Computed values

[rev-vdW-DF2] cyclo-C(CH₃)CH₂CH₂CHCH adsorbed on Rh(100): closest C(ads)–Rh(surf) contact = 2.11 Å, longest C-C bond length in the adsorbate = 1.54 Å